Simulation summary

tetragonal TbBi2O4Br (P4/mmm), O on the Br site (O_Br), in the growth that favours it most by r2SCAN with HSE06 band edges (remark: further charges may be stable) => energy of defect formation with the Fermi level at the gap centre 1.46 eV